First-principles data

Within r²SCAN, the ordered GdI0.5Cl2.5(103) surface (No. 38) is found to have a surface formation energy of 0.08 J m-2.

Nd2Cu2Hg (No. 127) was studied in r²SCAN, where its volume per atom equals 22.5 A^3/atom.

CaV4O10 (No. 25) was studied in r²SCAN+U, where its modulus of rigidity equals 36 GPa and its Young's modulus E equals 90 GPa.

CuHg2AlS4 (No. 82) (bands: hse06, direction: fastest, kelvin: 300, field: 100, length: 50, alpha: 0.63) was studied in ensemble Monte Carlo (on r²SCAN's valleys corrected by HSE06, with an input set by hand) (remark: with an input chosen by hand), where its electron ⟨v⟩ over the first 50 nm travelled at F = 100 kV/cm equals 3.28 10⁷ cm/s and its Monte Carlo electron mobility along the field equals 620 cm2/V·s.

ordered MgTe0.75S0.25 (No. 160) was studied in r²SCAN+rVV10, where its modulus of rigidity equals 14 GPa and its Young's modulus E equals 38 GPa.

C12H5N18 (No. 2) was studied in r²SCAN+rVV10, where its compression modulus equals 31 GPa.

SrCu2GeS4 (P3221) was studied in r²SCAN, where its modulus of rigidity equals 33 GPa and its Young's modulus E equals 85 GPa.

Within G0W0 from r²SCAN (with r²SCAN's spin-orbit coupling added), ordered Mg0.75Zn0.25O (No. 139) is found to have a smallest direct bandgap in single-shot GW (G₀W₀) with spin–orbit effects of 6.59 eV and a calculated energy of the minimum direct gap above E_g in G₀W₀ with SO coupling of 1.21 eV.